When Sc₃CrO₆ (R3̄) is calculated with LAK, the V/N is 12 Å³ per atom.